[PBEsol on HSE06 geometries] 4H-SiC (P63mc), Mg on Si's site next to Si on C's site, 4H polytype, charge -1, spin 1/2, on the quasi-cubic site of C and the quasi-cubic site of Si, about C3v symmetry, nucleus: Mg with 4 C at 2.03 to 2.41 Å and 4 Si at 2.40 to 2.64 Å, part of the defect, 2.4 Å from the atom with the most spin (remark: the isotropic part lacks core polarization): A_iso(²⁵Mg) = -0.08 MHz, ²⁵Mg axial hyperfine parameter b (A∥ = a + 2b) = -2.17 MHz
[r2SCAN on HSE06 geometries] periclase (MgO), (N_O + Li_Mg) complex, charge +3, spin 1/2, about Cs symmetry, nucleus: Mg with 5 O at 1.95 to 2.14 Å and 1 N at 2.34 Å, 2.34 Å from the atom with the most spin, mean of 2 alike (remark: the isotropic part lacks core polarization): A_iso(²⁵Mg) = 1.38 MHz, ²⁵Mg axial hyperfine parameter b (A∥ = a + 2b) = 0.16 MHz
[DD-PBE0 on HSE06 geometries] polar orthorhombic HfO2 (Pca2_1), (Mg_Hf + F_O) complex, charge 0, spin 1/2, on the O site with 3 Hf at a mean 2.10 Å, about C1 symmetry, nucleus: Mg with 6 O at 2.08 to 2.30 Å and 1 F at 2.33 Å, part of the defect, 2.1 Å from the atom with the most spin (remark: this charge is never the stable one; the electron may be partly the host's own; the isotropic part lacks core polarization): A_iso(²⁵Mg) = 2.83 MHz, ²⁵Mg axial hyperfine parameter b (A∥ = a + 2b) = -0.24 MHz
[r2SCAN on HSE06 geometries] diamond (C), (Sn_C + Mg_C) complex, charge +1, spin 1/2, about Cs symmetry, nucleus: Mg with 9 C at 1.83 to 2.07 Å and 1 Sn at 2.26 Å, part of the defect, 3.71 Å from the atom with the most spin (remark: the isotropic part lacks core polarization): A_iso(²⁵Mg) = 0.78 MHz, ²⁵Mg axial hyperfine parameter b (A∥ = a + 2b) = -1.18 MHz
[DD-PBE0 on HSE06 geometries] HfZrO4 (Pc), (Mg_Hf + C_O) complex, polar orthorhombic phase, Hf and Zr in alternate (001) planes, charge -1, spin 1/2, on the O site with 2 Hf and 1 Zr at a mean 2.11 Å, about C1 symmetry, nucleus: Mg with 6 O at 1.96 to 2.44 Å and 1 C at 2.33 Å, part of the defect, 2.33 Å from the atom with the most spin (remark: the isotropic part lacks core polarization): A_iso(²⁵Mg) = 2.40 MHz, ²⁵Mg axial hyperfine parameter b (A∥ = a + 2b) = -0.46 MHz